{"compound": "Ti4In2C", "space_group": "I41/amd", "method": "DFT-LDA", "DOS within ~0.4 eV of E_F [states/eV per atom]": 0.798}
{"compound": "La2Pd6B", "space_group": "R-3m", "method": "WC", "DOS within ~0.4 eV of E_F [states/eV per atom]": 0.322}
{"compound": "Hf4NiAl", "space_group": "I422", "system": "neutral Hf_{Ni} center, 24-atom cell", "method": "r2SCAN meta-GGA", "DOS within ~0.4 eV of E_F [states/eV per atom]": 0.944}
{"compound": "HfNbTe4", "space_group": "P-3m1", "system": "neutral Hf_{Nb} center, 24-atom cell", "method": "rVV10", "DOS within ~0.4 eV of E_F [states/eV per atom]": 0.493}